We ran hybrid DFT (HSE06) on MgSn3Br8 (R-3m) and found that its calculated least direct gap is 2.81 eV.